Calculated properties

r²SCAN run on tetragonal V₂Ga₃ [P4/m] finished: mean Bader basin volume (V) = 11.9 Å³, mean Bader basin volume (Ga) = 15.9 Å³
r²SCAN run on tetragonal Y₂Ni₄CuSb₃ [P4̄m2] finished: mean Bader basin volume (Y) = 15.9 Å³, mean Bader basin volume (Ni) = 15.2 Å³, mean Bader basin volume (Cu) = 15.1 Å³, mean Bader basin volume (Sb) = 23.6 Å³
r²SCAN run on monoclinic Ag₂Mo₃O₁₀ [C2/m] finished: mean Bader basin volume (Ag) = 20.8 Å³, mean Bader basin volume (Mo) = 9.3 Å³, mean Bader basin volume (O) = 15.2 Å³
r²SCAN run on tetragonal NiSi₃P₄ [I4̄2m] finished: mean Bader basin volume (Ni) = 13.6 Å³, mean Bader basin volume (Si) = 9.3 Å³, mean Bader basin volume (P) = 24.3 Å³